Calculated properties

4H-SiC, pair made of S at the C position and F at an interstitial site (S_C–Fᵢ), 4H polytype, charge 0, spin 1/2, on the hexagonal site of C, about Cs symmetry, nucleus: Si with 4 C at 1.88 to 1.92 Å, 5.79 Å from the atom with the most spin
functional: HSE06
remark: probably depends on the cell's size; rough, as it's sensitive to the k-mesh; the isotropic part lacks core polarization
A_iso(²⁹Si): -23.6 MHz
anisotropic ²⁹Si hyperfine constant b (A∥ = a + 2b): -0.59 MHz

NH₂/NH-terminated β-Si₃N₄(10-10) with 4.5 NH₂ nm⁻² and 4.5 NH nm⁻², S atom (in SH; bonded to H, and to Si of the surface; donating an H bond to N) of the adsorbed product of the step NH2* + H2S → SH* + NH3, θ = 0.76 nm⁻²
functional: r²SCAN+rVV10
remark: the product may have lower forms
d_S-H: 1.39 Å
adsorbate–substrate bond distance d(S–Si): 2.15 Å
hydrogen-bond distance from the donated H to the N acceptor: 1.74 Å
height relative to the topmost heavy atom of the surface before adsorption: 0.4 Å

the aqueous conversion of [Ba(C6H5O2)(H2O)8]⁺ (capped square antiprismatic, singlet, ligand bound by 1 phenolic O, protonated at phenolic O) to [Ba(C6H5O2)(H2O)7]⁺ (dodecahedral, singlet, ligand bound by 1 phenolic O, protonated at phenolic O), balanced by liquid water; ligand, in any protonation state: catecholate
functional: PBE0-D3(BJ)/SMD//B3LYP-D4 with no outer waters
remark: not checked against measurements
ΔG° at 25 °C: -11.5 kJ mol⁻¹

Br adsorbed on clean InP(110), coverage 2.7 nm⁻², reaction 1/2 Br2(g) → Br(surface), 1.47 nm² supercell
functional: (RPA+rSE)@PBEsol//r²SCAN+rVV10
remark: r2SCAN+rVV10 missed its lab check on metals; a rebuilt layer, which a real surface needn't reach
mean ΔE_rxn from zero up to this coverage: -1.74 eV

freestanding (111)-oriented HfO₂ thin film 10 cation layers thick, cut from the ferroelectric orthorhombic Pca2_1 phase, polar axis along c, 4 H₂O adsorbed on each surface and 1 H⁺ transferred from the positive to the negative surface per 45 Å² cell
functional: one-shot HSE06 on r²SCAN+rVV10 orbitals and geometries
remark: not checked against measurements
E_surf (mean of both faces, relative to the crystal and free H2O at 0 K): -0.2 J m⁻²
energy above the monoclinic bulk (space group P21/c), with H₂O referenced to the free molecule at 0 K: 44.1 meV per cation
parent-crystal ΔE vs. bulk monoclinic (P21/c): 71.9 meV per cation
E_ads(H₂O) per cell vs. the bare slab (negative = favourable): -9.612 eV

splitting of cyclo[CH(O)CHCH₂CH₂CHCH] into cyclohexa-1,3-diene and atomic oxygen on rhodium (100) (all species adsorbed), chd: 1,3-cyclohexadiene
functional: rev-vdW-DF2
remark: not checked against measurements
ΔE_rxn (species adsorbed separately): -0.63 eV

Y dopant on the Hf site at the 180° (010) domain wall in orthorhombic Pca2_1 HfO₂, tetragonal pattern not reversed, polar layers in register, biaxially strained -2% across the polar axis, charge -1, defect at (0, 0, 0) of the non-polar parent's unit cell, 52 Å² of wall per defect, wall moves with O kept in its cation tetrahedron
functional: r²SCAN on r²SCAN+rVV10 geometries
remark: not checked against measurements; uncorrected for its images' field, which can attract the wall
overall activation energy for the domain wall to cross the defect, easier direction: 0.458 eV
overall energy barrier for the domain wall to pass the defect, harder direction: 0.587 eV

threefold-coordinated Ge atom with one dangling bond and three Ge neighbours, near the interface between GeO₂ and Ge(001), 1.5 Å into the Ge from interface 2, total charge 0, reaction: Ge-H + H2O → Ge-OH + H2
functional: r²SCAN + transition-state theory with a kT/h prefactor
remark: one path at one site in one model; not checked against measurements
base-10 logarithm of the zero-point-corrected forward rate in s⁻¹ at 125 °C: -8.4
base-10 logarithm of the zero-point-corrected forward rate in s⁻¹ at 400 °C: 0.5

H_O (one H on an O site) in amorphous Ga-Sn-Zn oxide with Ga:Sn:Zn = 1:2:4, E_F − E_CBM = 0, vs. ½O₂ and ½H₂
functional: HSE06
remark: a learned potential made the glass; not checked against measurements; some of its traps are shallow in r2SCAN, and may ionise in a larger cell; at some sites another trap is over 1 eV lower
standard deviation of the site-dependent formation energy for the charge state q = -1: 0.41 eV

amorphous 1:1:4 indium-gallium-zinc oxide, Zn atom (with a share of the trapped electrons; neighbours O at 1.97, 2.09 and 2.11 Å; nearest metal Zn at 2.42 Å; 1.53 Å from the defect) at an O vacancy with one H 4.2 Å away (charge -1; as H on metal; the missing O was bonded to 4 Zn; the metals nearest to the vacant site are Zn at 1.5 Å, Zn at 1.7 Å, In at 2.1 Å, Zn at 2.7 Å and Zn at 3.3 Å)
functional: LAK on r²SCAN geometries
remark: such values missed their lab check; a learned potential made the glass; it may ionize in a larger cell; metals trap two of the electrons, and in HSE06 such forms are almost never as stable as charge +1
⁶⁷Zn quadrupole coupling constant (C_Q): 13.8 MHz
EFG asymmetry parameter η: 0.65

cubic CdTe (space group F-43m), stretched equally in all directions within (111), thickness unconstrained
functional: r²SCAN
remark: past the first instability in r2SCAN
out-of-plane strain at 16% biaxial strain: -9.6 %
out-of-plane strain at 18% biaxial strain: -10.4 %
out-of-plane strain at 20% biaxial strain: -11.1 %
out-of-plane strain at 22% biaxial strain: -11.8 %
out-of-plane strain at 24% biaxial strain: -12.4 %
out-of-plane strain at 26% biaxial strain: -12.9 %

HfF₄(-111) slab, reaction Hf(NMe2)3* + F* → Hf vacancy + HfF(NMe2)3(g) at a top Hf atom (originally bonded to 6 F), 1.78 nm² supercell
functional: rev-vdW-DF2//r²SCAN+rVV10
remark: not checked against measurements; a state may be metastable
etch product desorption energy: 2.86 eV

gaseous MnI(CO)4, name: tetracarbonyliodomanganese
functional: G0W0@ωB97X-D3(BJ)//ωB97X-D3(BJ)
remark: not checked against measurements
binding energy of occupied level 13, counted from the highest, with levels of like energy grouped: 19.5 eV
binding energy of occupied level 14, counted from the highest, with levels of like energy grouped: 19.9 eV
binding energy of occupied level 15, counted from the highest, with levels of like energy grouped: 20.6 eV
binding energy of occupied level 16, counted from the highest, with levels of like energy grouped: 35.5 eV

SiH₂Cl₂* → SiH₂Cl* + Cl* on Si-terminated PtSi(011) (b < a < c) with 17.7 Pt nm⁻² preadsorbed, supercell area of 1.58 nm²
functional: RPBE//rev-vdW-DF2
remark: an adsorbed state may be short-lived; it may split as it lands; the path may rise further; only an estimate, as no saddle converged; further bonds break past the saddle; the reactant is unbound in this method, so this means little
intrinsic activation energy of the surface step, from the adsorbed reactant: 0.08 eV

alpha-Al₂O₃, pair made of Zn at the Al position and Zn at the Al position (ZnAl–ZnAl), charge 0, spin 1, about Ci symmetry, nucleus: Zn with 6 O at 1.91 to 2.16 Å, part of the defect, 1.98 Å from the atom with the most spin, mean of 2 alike
functional: r²SCAN on HSE06 geometries
remark: HSE06, which gave the structure, may spread the hole too far; the sign means little, as η is near 1
C_Q(⁶⁷Zn): -9.40 MHz

gas-phase protolysis Pt(CH3)CpI2 + HI → PtCpI3 + CH4
functional: transition-state theory with Eckart tunneling on PW6B95-D3(BJ)//ωB97X-D3(BJ)
remark: the same calculation in ωB97M-V missed its lab check on rates
log10 of the bimolecular rate constant in cm³/(molecule·s) at 100 °C (high-pressure limit): -32.2
log10 of the bimolecular rate constant in cm³/(molecule·s) at 200 °C (high-pressure limit): -28.3
log10 of the bimolecular rate constant in cm³/(molecule·s) at 300 °C (high-pressure limit): -25.7
log10 of the bimolecular rate constant in cm³/(molecule·s) at 400 °C (high-pressure limit): -23.9

monoclinic Ga₂O₃, S at the O position (SO), defect charge +4, O site with CN = 3, host d(O–Ga) = 1.84–1.94 Å
functional: r²SCAN
remark: metastable, as the same atoms form a lower defect
q_Bader(O) for one atom 2.0 Å from the defect center: -1.28 e
q_Bader(O) for one atom 2.1 Å from the defect center: -1.25 e
q_Bader(Ga) for one atom 2.2 Å from the defect center: 1.89 e
q_Bader(Ga) for one atom 2.3 Å from the defect center: 1.82 e
q_Bader(O) for one atom 2.7 Å from the defect center: -1.28 e
q_Bader(O) for one atom 2.8 Å from the defect center: -1.30 e

GaAlAs₂ (space group P-4m2) in which O replaces 3.12% of the As atoms (6.8×10²⁰ cm⁻³), ordered alloy, neutral dopants (periodic supercell), pristine r2SCAN lattice, site symmetry C_s, spin-orbit coupling excluded
functional: TASK on r²SCAN geometries
remark: not checked against measurements; another form is close in energy, and other methods may prefer it
O character at the bottom of the conduction band: 0.5 %
CBM exchange splitting ΔE_ex (minority − majority): -0.067 eV

cubic Y₂O₃, He diffusing interstitially, path: the lowest for long-range travel, charge 0
functional: PBEsol
remark: not checked against measurements
activation barrier for hopping: 0.80 eV
volume of migration, defined as +∂E_m/∂p: 2.1 Å³
strain derivative of the migration barrier for biaxial strain in the (001) plane (tensile positive), minimum over orientations: -28 meV/%
biaxial strain sensitivity of the activation energy for migration, (001) plane, tension positive, signed maximum over orientations: -3 meV/%
smallest signed change in migration barrier per unit tensile strain over all orientations, uniaxial stress along [110]: -30 meV/%
highest change in migration barrier per unit tensile strain over all orientations, uniaxial stress along [110]: 8 meV/%

La on Si's site near the interface of amorphous La2O3 on amorphous SiO2, 0.6 Å into the amorphous SiO2 from interface 1, at a site bonded to 4 O
functional: TASK
remark: one site in one model; shallow levels aren't counted
lowest-formation-energy charge state across the whole amorphous La₂O₃ band gap: -1 e

oxygen interstitial (O_i) in amorphous In-Ga oxide with In:Ga = 1:5, at a site where it relaxes in charge state 0 to a peroxide ion, with O–Ga bonds of 1.97 and 2.01 Å on one O and 1.92 and 2.02 Å on the other
functional: r²SCAN
remark: a learned potential made the glass; not checked against measurements, and a related check on crystals missed; a single hole may be bound too weakly; one site in one model; includes a lasting rearrangement of the glass; a lower form of another sort isn't counted
double acceptor level (-1/-2) below E_c: 1.84 eV
double acceptor level (-1/-2) above E_v: 0.08 eV

non-polar orthorhombic (Pbcn) Hf0.5Zr0.5O2 with Mg on 6.25% of the cation sites and Ta on 12.5% of the cation sites, stress-free, one quasi-random Hf13Zr13Ta4Mg2O64 cell
functional: r²SCAN+rVV10
remark: not checked against measurements
relative energy with respect to the ferroelectric Pca2_1 phase: 55.9 meV per formula unit

C on O's site near the interface of amorphous HfO2 on amorphous InGaZnO4, 6.7 Å into the amorphous InGaZnO4 from interface 1
functional: HSE06
remark: one site in one model; one charge is only metastable; includes a wider rearrangement of the stack; an unsure charge correction; this method missed its lab check
(+6/+4) charge transition level above the VBM of amorphous InGaZnO₄: 3.72 eV

Al3Sc (space group Pm-3m), randomly placed Sb atoms on Al sites, 12.0 per 100 lattice sites, or 16% of the Al sites
functional: PBEsol
atomic RMSD from ideal lattice sites: 0.11 Å
max. principal strain vs. ideal crystal of equal volume, any cell, ±2 % points: 1.3 %